DFT results

0.25 ML O(fcc)/Ir(111)-(2×2), surface Ir atom (bonded to 9 Ir, and to O of the adsorbate; 1.2 Å below the adsorbate-free surface's top heavy atom) beside intact adsorbed O2, coverage 0.98 per nm²; r2SCAN+rVV10; smallest bonded Ir–Ir distance: 2.71 Å; max. Ir-Ir bond distance: 2.76 Å; Ir–O bond length to the adsorbate: 1.99 Å